First-principles data

* Ge(110) capped by a monolayer of F, one on each topmost Ge, etch step (*Ge)(*GeF)2GeF + F(g) → (*Ge)(*GeF)GeF2 + *GeF• (F• breaking the Ge-Ge chain bond), periodic surface cell, 1.36 nm² in area: r2SCAN+rVV10 zero-point contribution to the reaction energy, referenced to the separated reactants and taken to the product 0.04 eV
* Si(111), with one H on each top Si atom, etch step (*Si)2SiI2 → the surface without it + SiI2(g) (SiI2 leaving; once the site has reacted with 1 HI), 1.15 nm² cell: r2SCAN+rVV10 zero-point energy correction to ΔE_rxn, products separated -0.08 eV
* (101)-oriented alpha-cristobalite SiO2 with a silanol number of 4.9 OH/nm2 (all single silanols), reaction O-H* + SiH2(NMe2)2 → O-SiH2(NMe2)* + HNMe2 (first ligand exchange), simulation box cross-sectional area: 1.63 nm2: r2SCAN+rVV10 (remark: other bonds change too) zero-point contribution to the reaction energy, with reactants and products each at infinite separation 0.02 eV